Computed values

crystal & symmetry & functional & result \\
\hline
ZrPdPtZn & F-43m & r²SCAN & R at λ = 450 nm 38 %; R at λ = 550 nm 34 %; R at λ = 633 nm 46 %; R at λ = 650 nm 48 % \\
Sr2PdCu3Sb4 & P-4m2 & r²SCAN & ratio of absorption cross-section to particle volume for a small sphere suspended in water at wavelengths of 400 to 700 nm 18 μm²/μm³; ratio of absorption cross-section to particle volume for a small sphere suspended in water at wavelengths of 700 to 1350 nm 9.7 μm²/μm³ \\